Simulation summary

Within HSE06 ΔSCF, an O atom (bonded to 1 H at 1.01 Å, 2 In at 2.13 to 2.30 Å and 1 Hf at 2.49 Å; bonded to the added H; 1.1 Å into the amorphous InGaZnO4 from the interface) at Hf on Ga's site with added H (charge +2; 2.3 Å into the amorphous InGaZnO4 from the interface) in a stack of amorphous HfO<sub>2</sub> film on amorphous InGaZnO<sub>4</sub> (remark: atoms' shifts narrowly missed their lab check; one small model of the interface; includes a wider rearrangement of the stack) is found to have a core-level O 1s binding-energy shift (relative to the mean line inside the amorphous InGaZnO4 without the defect) of 1.37 eV.
gaseous Rh(NH2)3F3 was studied in r²SCAN-D4//ωB97X-D3(BJ) (remark: spin-contaminated), where its energy of the quartet relative to the doublet equals 14.7 kJ/mol.
Within r²SCAN on PBEsol geometries, Ti randomly substituted for Ta in cubic Ta (Im-3m) (defect-to-lattice-site ratio 12.0:100) is found to have a density of states at the Fermi level of 1.3 states/(eV atom).
Within TASK, hexagonal OsHfP (P-62m) (remark: not checked against measurements; the lattice has imaginary phonons at 295 K in one or more functionals) is found to have a Fermi surface area summed over both spins of 18.7 Å⁻², a mean Fermi velocity of 3.58 ×10⁵ m/s and a density of states at the Fermi level of 0.648 states/(eV atom).
Within rev-vdW-DF2//r²SCAN+rVV10, the reaction Sc* + 3 F* + 2 H2O(g) → Sc vacancy + ScF(OH)2(g) + 2 HF(g) at a top Sc atom (originally bonded to 5 F) on ScF3(100) at its fivefold site (1.62 nm² cell) (remark: r2SCAN+rVV10 missed its lab check on which materials etch; includes a rearrangement of the surface; the vacancy's form may be peculiar to r2SCAN+rVV10) is found to have an overall reaction energy per atom removed of 6.24 eV.
the Σ27 (115)[1-10] symmetric tilt GB in fcc Cu containing Ti (substituted for Cu, areal solute concentration 1.0 atoms/nm²) was studied in LAK + Landauer transport (remark: the same calculation in r2SCAN missed its lab check on pure metals' clean boundaries; may depend on the cell's size; may not be converged; the boundary changed form in its last relaxation), where its specific resistance added to the clean boundary's equals 0.158 fΩ m², its specific resistance equals 0.282 fΩ m², its mean electron reflection probability equals 24.1 % and its Landauer conductance per area equals 0.8543 ×10¹⁵ S/m².
Within HSE, an O atom (bonded to 1 H at 0.97 Å and 3 Hf at 2.21 to 2.83 Å; bonded to the added H; 1.8 Å into the amorphous HfO2 from the interface) at an O vacancy with added H (charge +3; 0.9 Å into the amorphous HfO2 from the interface) in a stack of amorphous HfO2 on amorphous SiO2 (remark: one small model of the interface; includes a wider rearrangement of the stack; atoms move off their sites; the passivant doesn't stay bonded at the defect) is found to have an intrinsic-atomic-orbital (IAO) charge of O (ground state) of -0.83 e.
Within HISS, an N vacancy with added H near the interface of pseudomorphic Al0.25Ga0.75N on GaN(0001) (1.6 Å into the Al0.25Ga0.75N from interface 2, the N face, (000-1), of GaN against Al0.25Ga0.75N) (remark: one site in one model; a metastable level in HSE06; the passivant doesn't stay bonded at the defect; the same calculation in HSE06 missed its lab check) is found to have a transition level above valence band of GaN (+2/+1) of 2.91 eV.